{"formula": "Al(N(CH3)2)2I adsorbed on Al-terminated θ-CuAl2(001)", "xc": "detailed balance with unit sticking on optB88-vdW//rev-vdW-DF2", "remark": "the same calculation in rev-vdW-DF2 missed its lab check on binding energies", "log10(kd/s⁻¹) for desorption at 200 °C": -10.2, "log10(kd/s⁻¹) for desorption at 300 °C": -4.9, "log10(kd/s⁻¹) for desorption at 400 °C": -1.2}
{"formula": "CH3C(O)CHC(CH2)O adsorbed on Ru(0001)", "xc": "RPBE//rev-vdW-DF2", "remark": "the same calculation in rev-vdW-DF2 missed its lab check", "ΔEf (vs. CH4(g), H2O(g), H2(g)) [eV]": 6.33}